Pu3Al (P4mm), +3.6% biaxial strain in the (001) plane, other dimensions held | DFT-PBEsol (remark: doubtful) | strain energy 31.16 meV atom⁻¹
orthorhombic Ti5Mg3 (Cmmm, #65) | r2SCAN+SOC | formation energy per atom 0.20 eV/atom
tetragonal BaAuZn2Si (I4mm, #107) | v2-sregTM | DOS within ~0.2 eV of EF 0.370 states/eV per atom
cubic Ca6Sc2O (Fm-3m, #225) | HISS | bulk modulus K 30 GPa
CaPdSn4 (Cmcm) | DFT-PBEsol | formation energy per atom -0.46 eV/atom
trigonal MgZn5SeTe5 (P3m1, #156) | DFT-HSE06 | computed energy gap 2.26 eV
tetragonal NiIr7 (I4/mmm, #139) | GFN1-xTB (tight binding) | C44 75.40 GPa | ν (Hill average) 0.323 | polycrystalline P-wave velocity 3.825 km/s | polycrystalline transverse sound velocity 1.954 km/s | elastic-constant Debye temperature TD 264.9 K
tetragonal NpSbSe (P4/nmm, #129) | DFT (LDA) | atomic volume 23.0 Å³ per atom